β-Si3N4 in P63/m, Al on Si's site next to interstitial O, charge +1, spin 1, about C1 symmetry, nucleus: O with 1 N at 1.45 Å and 1 Al at 1.92 Å, part of the defect, 3.63 Å from the atom with the most spin / r²SCAN on HSE06 geometries / net spin on the atom (in its Voronoi cell): 0.367 electrons